Computed values

formula & system & method & defect formation energy [eV] \\
\hline
tetragonal TiPbO$_3$ & neutral native Pb interstitial ($\mathrm{Pb_{i}}$), 30-atom cell, chemical potentials of the pure elements & PBEsol & 7.2 \\